At the HSE06 level, a thin film exposing the (110) face of ordered GaP0.5As0.5 (about 10 Å thick) shows a calculated band gap of 1.2 eV.

According to r2SCAN, Fe2Cu4AlIn7 (C2) has a total magnetic moment per atom of 0.3 μ_B/atom.